| Crystal | Symmetry | Case | Theory | Remark | Result |
|---|---|---|---|---|---|
| Au$_{2}$Cu$_{8}$Ge | - | (100) surface slab, ~13 Å thick, indexed on the ordered crystal's axes, outermost Au replaced by Hg | DFT (PBEsol) | - | density of states within about 0.2 eV of the Fermi level 0.371 states/eV per atom |
| MgCdS$_{2}$ | R3m | (11$\bar{2}$0) surface plane, 6.1-Å-thick slab | DFT (PBEsol) | - | surface energy 0.6 J/m² |
| Y5PdIn4 | P4/mmm | (101) surface, 10.3 Å film | HSE06 hybrid DFT | - | theoretical band gap 0.0 eV |
| AgFeI$_{4}$ | I$\bar{4}$ | neutral missing iron atom, 30-atom simulation cell | revM06 | not the ground state | net spin moment of the cell 19 μB; largest spin moment on one atom 3.951 μB |
| Zr$_{3}$Cu$_{4}$Al$_{2}$ | C2/m | (1 1 0) surface plane, 7.6-Å-thick slab | DFT (PBEsol) | - | work function 4.3 eV |
| FrAg$_{2}$CuTeS | Cm | - | DFT (PBEsol) | - | volume 33 Å³ per atom |
| Ag$_{2}$S$_{3}$ | Fdd2 | (1 0 0) surface plane, 12.0-Å-thick slab | r2SCAN meta-GGA | - | theoretical band gap 1.3 eV |
| Ir$_{3}$Ni | P4/mmm | (1 1 0) surface plane, 7.6-Å-thick slab | HISS | doubtful: it includes the strain energy of another functional's geometry | surface energy 3.6 J/m² |
| scheelite-type hafnium germanate | - | manganese atom occupying a germanium lattice site, 1-in-4 replacement | r²SCAN+rVV10 | - | theoretical widest gap near the Fermi level 1.765 eV; theoretical gap between filled and empty levels 1.765 eV |
| Pb5S2Se3 | C2/m | In substituting for Pb (next to 6 Se), 1 in 15 | DFT (PBEsol) | doubtful | net spin moment of the cell 0.324 μB; largest spin moment on one atom 0.076 μB |
| Ba$_{2}$VS$_{4}$ | I4/mmm | - | DFT (PBEsol) | - | density of states within about 0.4 eV of the Fermi level 0.408 states/eV per atom; spin polarisation near the Fermi level 59.43 %; largest spin moment on one atom 0.743 μB |
| Ga7AlP4As4 | R3m | Cd substituting for Ga (site 2 of 7), 4.76% Cd | DFT (PBEsol) | - | theoretical widest gap near the Fermi level 0.653 eV; theoretical gap between filled and empty levels 0.000 eV |
| Bi4As4Se8TeS3 | Pm | - | rev-vdW-DF2 | - | volume 26 Å³ per atom |
| NpOs$_{2}$Si$_{2}$ | I4/mmm | (1 0 0) surface plane, 4.1-Å-thick slab | DFT-LDA | doubtful: it includes the strain energy of another functional's geometry | surface energy 2.5 J/m² |
| delta-strontium metasilicate | - | barium atom occupying a strontium lattice site (site 3 of 3), 1-in-6 replacement | DD-PBE0 | - | theoretical widest gap near the Fermi level 8.104 eV; theoretical gap between filled and empty levels 8.104 eV |
| RbNbCl$_{6}$ | R$\bar{3}$ | - | TASK | doubtful | electron effective mass 3.82 electron masses |